{"compound": "ordered MnAs0.5P0.5", "space_group": "P-6m2", "method": "r²SCAN", "states at the Fermi level per eV per atom of its element (Mn 3d)": 0.51, "states at the Fermi level per eV per atom of its element (As 4s)": 0.028, "states at the Fermi level per eV per atom of its element (As 4p)": 0.36, "states at the Fermi level per eV per atom of its element (P 3p)": 0.16}
{"compound": "Nb6MnSn", "space_group": "Pm-3", "method": "r²SCAN", "volume [Å³ per atom]": 17.9}